Calculated properties

DFT (PBE) gives tetragonal CdZn₄S₅ (I4̄m2) a second-order elastic constant C13 of 54.46 GPa, a second-order elastic constant C33 of 91.78 GPa, a second-order elastic constant C44 of 38.43 GPa, a Poisson's ratio from the Hill-averaged bulk and shear moduli of 0.311, a speed of sound (longitudinal, polycrystalline) of 4.988 km/s and a vt (polycrystal) of 2.611 km/s.